Computed values

Task: estimate the DFT (PBEsol) result for a neutral Al-on-Sb antisite defect (site 1 of 5) in AlSb (aluminium antimonide) (space group #1) (30-atom supercell).
Answer: density of states within about 0.4 eV of the Fermi level 0.467 states/eV per atom

Q: What does PBE+D3(BJ) give for Si replacing Sb in Au<sub>5</sub>Sb (space group #155) (substitution level 1/4) (remark: doubtful)?
A: The density of states within about 0.4 eV of the Fermi level is 0.287 states/eV per atom.

Task: estimate the DFT (PBE) result for S substituting for C in Zr3CN (space group R3c) (25% S).
Answer: density of states within about 0.4 eV of the Fermi level 0.530 states/eV per atom

Task: estimate the DFT (r2SCAN) result for Si replacing Ge (10-fold site) in MoGe<sub>2</sub> (molybdenum digermanide) (space group #62) (dopant: Si, 12.5%).
Answer: density of states within about 0.4 eV of the Fermi level 0.115 states/eV per atom

Task: estimate the DFT (PBEsol) result for Al substituting for Fe (next to 4 Co, 4 Fe and 4 Pt) in Fe3CoPtNi (space group P4mm) (8.33% Al).
Answer: density of states within about 0.4 eV of the Fermi level 0.948 states/eV per atom, spin polarisation near the Fermi level -52.72 %, net spin moment of the cell 39.41 μB and largest spin moment on one atom 2.760 μB

Task: estimate the DFT (PBE) result for As replacing Ge (next to 2 Ge, 1 Ir and 5 Pt) in IrPt<sub>3</sub>Ge<sub>2</sub>Si<sub>2</sub> (space group #6) (dopant: As, 12.5%).
Answer: density of states within about 0.4 eV of the Fermi level 0.285 states/eV per atom

Q: What does DFT (PBEsol) give for SnGeCSi<sub>2</sub> (space group #8)?
A: The density of states within about 0.4 eV of the Fermi level is 0.254 states/eV per atom.

Q: What does DFT (PBEsol) give for In replacing Si (next to 6 Ni and 3 Pt) in NiPtSi (space group #157) (substitution level 1/9)?
A: The density of states within about 0.4 eV of the Fermi level is 0.378 states/eV per atom.

Q: What does DFT-LDA give for a neutral C-on-Si antisite defect (site 1 of 2) in WSiC<sub>2</sub> (space group #156) (32-atom supercell)?
A: The density of states within about 0.4 eV of the Fermi level is 0.304 states/eV per atom.

Task: estimate the DFT (r2SCAN) result for delta-molybdenum mononitride (space group #186).
Answer: density of states within about 0.4 eV of the Fermi level 0.382 states/eV per atom

Q: What does DFT (r2SCAN) give for Ge substituting for Si in YRu2Si2 (space group I4/mmm) (1 in 10)?
A: The density of states within about 0.4 eV of the Fermi level is 0.463 states/eV per atom.

Task: estimate the DFT (PBEsol) result for Co replacing Ni in Fe<sub>2</sub>Ni (space group #164) (substitution level 1/9).
Answer: density of states within about 0.4 eV of the Fermi level 1.264 states/eV per atom, net spin moment of the cell 50.82 μB and largest spin moment on one atom 2.402 μB